DFT-HSE06 run on Mg on In's site near the interface of amorphous HfO2 on amorphous In2O3, 3.0 Å into the amorphous In2O3 from interface 1 (remark: one site in one model; a metastable level; the glass itself may hold the carrier; this method missed its lab check) finished: Fermi level above the amorphous In2O3 VBM at which charge states 0 and -1 have equal formation energy = 0.82 eV